Simulation summary

Compound	Symmetry	System	Functional	Atomic volume [Å3/atom]
SrIr2Si2	I4/mmm	+3% strain applied along the [100] axis	vdW-DF-C09	17.7